Crystal	Space group	System	experiment	Functional	Calculated band gap [eV]
MgV4Co5	P4/mmm	-	-	PBEsol+DMFT	0.00
MoF6	Pnma	-0.75% uniaxial strain along [001]	-	HSE06+D3(BJ)	5.79
Mg2Lu3In	No. 65	-	-	DFT-PBEsol	0.00
tungstenite (WS2)	No. 194	sheared by +1.2% between the [11-20] and [1-100] axes	unstrained WS2 (layer-type, P63/mmc): band gap = 1.35 eV	rev-vdW-DF2	1.06